{"formula": "Heusler AlCo2V", "xc": "DFT (PBEsol)", "magnetic moment [μ_B/atom]": 0.50, "measured": "saturation moment per atom = 0.412 μB (L2_1/B2, partial B2 disorder)"}
{"formula": "Sn3Pt4Ti4Si", "sg": "P-43m, cubic", "xc": "r2SCAN meta-GGA", "cell volume per atom [Å³ per atom]": 19.0}
{"formula": "Mo3WNbTa", "sg": "Pm, monoclinic", "xc": "DFT (PBEsol)", "remark": "doubtful: it relaxed to a cell whose proportions differ from the given one's by over 8%", "electron-phonon resistivity at 300 K [micro-ohm cm]": 4.2}
{"formula": "Zr2La2O5Te2", "sg": "I4/mmm, tetragonal", "case": "at a pressure of 9 GPa", "xc": "HSE06 hybrid DFT", "calculated Eg (direct) [eV]": 1.405}
{"formula": "Cd4K2Cs2As3P", "sg": "Cm, monoclinic", "xc": "r2SCAN meta-GGA", "harmonic mean of the directional hole effective masses [m_e]": 0.070, "highest Γ-point phonon frequency of the simulation cell [cm⁻¹]": 273.5, "E_mix (ref. CsKCd2P2 and CsKCd2As2, both P-3m1) [meV per atom]": 2.064}
{"formula": "InLiSb", "sg": "P-3m1, trigonal", "xc": "MS2", "remark": "doubtful: it includes the strain energy of another functional's geometry", "formation energy from the elements [eV/atom]": -0.30}
{"formula": "Sn2VS2Se4", "sg": "P3m1, trigonal", "case": "in the TaSn2S2Se4 lattice", "xc": "rev-vdW-DF2", "magnetic moment [μ_B/atom]": 0.12}
{"formula": "Al2ScYN4", "sg": "C2/m, monoclinic", "case": "under biaxial strain of +2.4% in the (010) plane", "xc": "DFT (PBEsol)", "strain energy Es [meV per atom]": 14.99, "avg. in-plane stress (+ = tension) [GPa]": 9.015}